{"formula": "W4S4Se3Te", "sg": "Pm", "xc": "rev-vdW-DF2", "V/N [Å^3/atom]": 20.0}
{"formula": "CoBe12", "sg": "I4/mmm", "case": "-1.5% (001) biaxial strain", "xc": "DFT (PBEsol)", "V/N [Å^3/atom]": 7.7}
{"formula": "CoAgLa4O8", "sg": "Cmmm", "xc": "PBE+U", "V/N [Å^3/atom]": 14.7}
{"formula": "In2CS", "sg": "R3m", "case": "+2% (0001) biaxial strain", "xc": "PET-OMat-S (machine-learned potential)", "V/N [Å^3/atom]": 22.1}
{"formula": "half-Heusler NiScSb", "xc": "DFT (PBEsol)", "V/N [Å^3/atom]": 18.3}
{"formula": "GaAl2LuO6", "sg": "R3", "xc": "DFT (r2SCAN)", "V/N [Å^3/atom]": 9.9}
{"formula": "GaAlN2", "sg": "R3m", "xc": "DFT (PBEsol)", "V/N [Å^3/atom]": 10.9}
{"formula": "ordered Si0.5Ge0.5", "sg": "Cm", "case": "0.5 GPa", "xc": "DFT (PBEsol)", "V/N [Å^3/atom]": 21.3}